First-principles data

Q: What does DFT (r2SCAN) give for 2H-LiTaS2 in P63/mmc?
A: The CBM effective mass is 0.54 m_e.

Q: What does DFT (r2SCAN) give for LiLuOSe in P4/nmm?
A: The CBM effective mass is 0.80 m_e.

Q: What does r²SCAN+rVV10 give for CsNaPaS3 in P2_1/m?
A: The CBM effective mass is 9.90 m_e.

Q: What does r²SCAN+rVV10 give for C4H2Cl2O3 in P-1?
A: The CBM effective mass is 5.70 m_e.

Q: What does r²SCAN+rVV10 give for C13H9Fe2NO6S in P-1?
A: The CBM effective mass is 12.00 m_e.

Task: estimate the r²SCAN+rVV10 result for CuZn2SbSe4 in I-42m.
Answer: CBM effective mass 0.69 m_e

Q: What does r²SCAN+U+rVV10 give for Tl2HgMnCl6 in C2/m?
A: The CBM effective mass is 0.62 m_e.

Q: What does DFT (r2SCAN) give for RbTlTiO3 in Cmcm?
A: The CBM effective mass is 2.10 m_e.

Q: What does DFT (r2SCAN) give for SrLaCuSbO6 in Pc?
A: The CBM effective mass is 9.10 m_e.

Q: What does DFT (r2SCAN) give for MnSc2S4 in C2/m?
A: The CBM effective mass is 0.82 m_e.

Q: What does DFT (r2SCAN) give for BiAsO4 in P21/c?
A: The CBM effective mass is 0.72 m_e.

Q: What does DFT (r2SCAN) give for Li3Tb3ZrS8 in R-3m?
A: The CBM effective mass is 0.64 m_e.

Task: estimate the r²SCAN+rVV10 result for C7H6ClFN2S in P-1.
Answer: CBM effective mass 4.30 m_e

Q: What does r²SCAN+U give for Na3Mn2SbO6 in C2/m?
A: The CBM effective mass is 0.40 m_e.

Task: estimate the r²SCAN+rVV10 result for C16H26Cl2N4O4Pt in P-1.
Answer: CBM effective mass 4.10 m_e

Task: estimate the r²SCAN+U result for Ra2MnNbO6 in I4/mmm.
Answer: CBM effective mass 0.50 m_e

Q: What does r²SCAN+rVV10 give for RbSrBeBr5 in C2/c?
A: The CBM effective mass is 0.40 m_e.

Task: estimate the DFT (r2SCAN) result for Bi2InO4Br in P4/mmm.
Answer: CBM effective mass 0.27 m_e

Task: estimate the DFT (r2SCAN) result for K2IrBr2F4 in C2/m.
Answer: CBM effective mass 50.00 m_e

Task: estimate the r²SCAN+rVV10 result for Cs3B3Se10 in P-1.
Answer: CBM effective mass 2.80 m_e

Q: What does r²SCAN+U give for Ti4VO8 in P1?
A: The CBM effective mass is 2.50 m_e.

Q: What does r²SCAN+rVV10 give for ordered Cu3Ta0.5Nb0.5Te4 in P-4m2?
A: The CBM effective mass is 1.10 m_e.

Q: What does r²SCAN+U give for V2(PO4)3 in P-1?
A: The CBM effective mass is 8.90 m_e.

Q: What does r²SCAN+U give for La2CoMnO6 in C2/m?
A: The CBM effective mass is 1.20 m_e.